- Mo1 Nb7 (#139), (100) slab, 11.5 Å thick layer: r²SCAN γ_surf 2.30 J m-2
- CrAl7 (Fm-3m), neutral Cr-on-Al antisite (next to 12 Al), 32-atom cell: MS1 (remark: doubtful) total spin magnetic moment of the cell 14.32 Bohr magnetons
- D022 VPd₃ (#139), (100) slab, 3.8 Å thick layer: PBEsol (remark: not the ground state) net spin moment 0.38 μB/atom
- Mo1 P2 Ti2 (#127): BLYP cell volume per atom 15.0 Å³ per atom
- Co1 Cr1 Mg1 S4 (#74): PBEsol a 6.970 Å, unit cell dimension b 6.979 Å, cell length c 9.883 Å
- Ba4 Hf3 S10 (#139), Bi on the Hf site (Bi_Hf) (site 2 of 2), 1 of 6 replaced: LDA (remark: doubtful: it includes the strain energy of another functional's geometry) ΔE_sub 5.86 eV
- Ba4 Br4 Ge1 (#12), (010) slab, 9.5 Å thick layer: HSE06 calculated energy band gap 0.81 eV
- O4 Sn3 Zn1 (#38), free-standing 2D crystal, 2-layer-thick film: HSE06+D3 cleaving energy 0.32 J m-2
- SrCu7O12 (Im-3), Ni substituting for Cu (4-fold site), 1 in 14: r2SCAN+rVV10 (remark: doubtful: it includes the strain energy of another functional's geometry) ΔE_sub -0.73 eV
- Co2 Cu1 Nb1 (#225), neutral Co vacancy (V_Co), 32-atom simulation cell: r²SCAN electronic density of states near the Fermi level (within about 0.4 eV) 0.576 states/eV per atom
- Ag2 In1 Mg2 (#127), Zn on the In site (Zn_In), 1 of 6 replaced: HSE06 (remark: doubtful: it includes the strain energy of another functional's geometry) ΔE_sub 0.41 eV
- Co5 Cr1 (#12), (100) slab, 3.7 Å thick layer: r²SCAN calculated energy band gap 0.00 eV
- Mg1 Pt2 Y1, (110) thin film, ~7 Å thick, outermost Mg replaced by Al: PBEsol electronic density of states near the Fermi level (within about 0.2 eV) 0.343 states/eV per atom
- C1 Mo1 S1 (#36), (010) slab, 10.1 Å thick layer: LDA electronic density of states near the Fermi level (within about 0.2 eV) 0.317 states/eV per atom
- F6 In1 Sb1 V1 (#143), neutral F vacancy (Vac_F) (2-fold site), 27-atom simulation cell: r2SCAN+rVV10 total spin magnetic moment of the cell 8 Bohr magnetons, maximum local spin moment 2.315 Bohr magnetons
- perovskite GdCrO₃, F on the O site (F_O) (4-fold site), 1 of 24 replaced: PBEsol (remark: not the ground state) a 5.529 Å, unit cell dimension b 7.562 Å, cell length c 5.276 Å, average bond length at the dopant site (2 nearest neighbors) 2.062 Å, lattice volume change on a per-atom basis 0.454 %
- hexagonal perovskite Ba₅Ta₄O₁₅, Ru on the Ta site (Ru_Ta) (3-fold site), 1 of 4 replaced: r²SCAN calculated widest band gap in the vicinity of the Fermi level 1.433 eV, calculated gap between the highest occupied and lowest unoccupied levels 1.433 eV; vs experimental value: undoped Ba5Ta4O15 (hexagonal layered perovskite, P-3m1): optical gap = 3.97 eV (powder, 298 K, UV-vis diffuse reflectance)
- C4 Nb1 Ta2 V1 (#166): PET-MAD-S 1.6 (machine-learned potential) C44 201.9 GPa, Hill-averaged Poisson ratio 0.230, speed of sound (longitudinal, polycrystalline) 6.394 km s⁻¹, polycrystalline transverse sound velocity 3.785 km s⁻¹, Debye temperature from elastic constants 567.8 K
- LuPtP (P-6m2), (11-20) surface, 4.1 Å film: PET-MAD-S 1.6 (machine-learned potential) γ_surf 1.54 J m-2
- Ba3 O9 Ta1 Ti2 (#164): HSE06 formation enthalpy -3.17 eV/atom
- Ca1 Mg2 O8 P2 (#147), (10-11) slab, 7.7 Å thick layer: r²SCAN γ_surf 0.53 J m-2
- PbSn4S5 (I4), (100) surface, 18.3 Å film: HISS (remark: doubtful: it includes the strain energy of another functional's geometry) γ_surf -0.27 J m-2
- Ga4 Ir1 Pt3 Sr2 (#115): r²SCAN electronic density of states near the Fermi level (within about 0.4 eV) 0.395 states/eV per atom
- CsBC4N4 (C2/c), neutral C vacancy, 40-atom cell, from the pure elements: HSE06 defect formation enthalpy ΔHf 2.53 eV
- cubic perovskite CsCaH₃, neutral Ca vacancy (V_Ca), 40-atom cell, chemical potentials of the pure elements: r²SCAN defect formation enthalpy ΔHf 7.67 eV
- Al9 Co2 Ni4 (#146): HSE06 (remark: doubtful: it includes the strain energy of another functional's geometry) ΔE_mix vs. P-3m1 Co₂Al₃ and P-3m1 Ni₂Al₃ -8.972 meV per atom
- BaScSi (P4/nmm), (100) surface, 7.2 Å film: PET-OMat-S (machine-learned potential) γ_surf 0.70 J m-2
- Bi1 F1 S1 (#62), free-standing 2D crystal, 3-layer-thick film: rVV10 average nearest-neighbor distance 2.523 Å, distance between the outermost atomic planes 11.91 Å, mean interlayer distance 4.387 Å
- Cu2 Pb3 Ti3 (#189): r²SCAN a 7.469 Å, cell length c 3.117 Å, crystallographic density Dx 9.838 g/cm^3, average nearest-neighbor distance 2.767 Å, Pb–neighbour distance averaged over the 12 closest atoms 3.061 Å
- Cu1 Pt6 W1 (#123), Co on the Pt site (Co_Pt) (next to 4 Cu and 8 Pt), 1 of 24 replaced: r2SCAN+rVV10 ΔE_sub 0.30 eV
- Ga1 Mg3 (#166), Ge on the Ga site (Ge_Ga) (site 1 of 2), 1 of 8 replaced: PET-OMat-S (machine-learned potential) ΔE_sub 0.00 eV
- ferroelectric LiNbO3 (R3c), Rh substituting for Li, 1 in 14: HSE06 calculated widest band gap in the vicinity of the Fermi level 2.399 eV, calculated gap between the highest occupied and lowest unoccupied levels 2.399 eV, total spin magnetic moment of the cell 2 Bohr magnetons, maximum local spin moment 1.605 Bohr magnetons; vs experimental value: undoped LiNbO3 (R3c): band gap = 4.0 eV (approximate value)